Simulation summary

the reaction Ru(CH2CHCHCH2)(PhEt)* → Ru(cyclo[C(CHCH3)CHCHCHCHCH])(CH2CHCHCH2)* + H* on Ru(0001) precovered with 7.5 H per nm², 1.59 nm² cell, PhEt: ethylbenzene by r2SCAN+rVV10//rev-vdW-DF2 (remark: the same calculation in rev-vdW-DF2 missed its lab check on clean surfaces' barriers; a bond is so stretched that an adsorbate may be little more than its pieces) => activation energy from the adsorbed reactant 0.43 eV
Ir(cyclo-CCHCHCHCH)(C2H4)2* → Ir(C2H4)2* + cyclo-CCHCHCHCH* on Ir(100) by RPBE//rev-vdW-DF2 (remark: an adsorbate's ring lies on the surface, and has nearly left its metal) => activation energy from the adsorbed reactant 0.47 eV
C–O bond scission of adsorbed CO to C* and O* on Rh(100) by optB88-vdW//rev-vdW-DF2 (remark: the same calculation in rev-vdW-DF2 missed its lab check) => activation energy from the adsorbed reactant 2.13 eV, transition-state energy relative to the gas-phase reactant 0.07 eV
HCl(ads) → Cl(ads) + H(ads) on Mo(321) with 7.2 Cl atoms per nm² preadsorbed, supercell area of 1.11 nm² by optB88-vdW//rev-vdW-DF2 (remark: the same calculation in rev-vdW-DF2 missed its lab check on clean surfaces' barriers; the saddle has no imaginary mode on a rigid slab; the saddle is mainly another motion than the bond's breaking) => activation energy from the adsorbed reactant 0.02 eV, reverse reaction barrier with respect to separately adsorbed products 1.95 eV